crystal	space group	case	theory	volume [Å³/atom]
CuPt	C2/m, No. 12	C2/m ordering	DFT (PBEsol)	13.4